Calculations on Sn on Hf's site next to Ti on Hf's site in monoclinic HfO2 (P21/c) (charge +1, spin 1/2, about C1 symmetry, nucleus: Hf with 7 O at 2.03 to 2.23 Å, 2.23 Å from the atom with the most spin) with DD-PBE0 on HSE06 geometries (remark: hardly checked against measurements for such a metal; the isotropic part lacks core polarization) yield an isotropic hyperfine coupling constant of ¹⁷⁷Hf of -13.5 MHz and a ¹⁷⁷Hf anisotropic hyperfine parameter b (A∥ = a + 2b) of -0.63 MHz.